Simulation summary

PbGe₄O₉ (space group C2); HSE; calculated least direct gap 5.40 eV; calculated band gap with spin-orbit coupling 4.91 eV
Ca2SnO4 (space group Pbam); HSE; calculated least direct gap 4.57 eV; vs experiment: band gap = 5.05 eV
ZnIn2SnP4 (space group I-4); HSE; calculated least direct gap 1.46 eV; calculated band gap with spin-orbit coupling 1.42 eV
Ag2SnTe2S (space group Cmc21); HSE; calculated least direct gap 0.64 eV
ordered Mg₀.₂₅Cd₀.₇₅S (space group Pmn2₁); HSE; calculated least direct gap 2.75 eV; calculated band gap with spin-orbit coupling 2.73 eV
InRuO₄ (space group I4₁md); HSE; calculated least direct gap 1.83 eV; calculated band gap with spin-orbit coupling 1.83 eV
MgTeO₄ (space group P2₁/c); HSE06+D3; calculated least direct gap 3.61 eV; calculated band gap with spin-orbit coupling 3.62 eV; density 5.52 g/cm³; energy above competing phases -53 meV/atom
Ge(TeO₃)₂ (space group P2₁/c); HSE; calculated least direct gap 5.45 eV
Ag₂Al₂SeS₃ (space group C2); r²SCANh; calculated least direct gap 2.99 eV; calculated band gap with spin-orbit coupling 2.94 eV; density 4.20 g/cm³; energy above competing phases 4 meV/atom
MgB₂C₂ (space group Ibam), spin polarization neglected; HSE; calculated least direct gap 1.56 eV; density 2.56 g/cm³
TlCuThSe₃ (space group Cmcm); HSE; calculated least direct gap 2.51 eV
Tl₂Ti₂O₅ (space group C2/m); HSE; calculated least direct gap 3.26 eV; calculated band gap with spin-orbit coupling 3.12 eV; density 6.57 g/cm³; energy above competing phases 38 meV/atom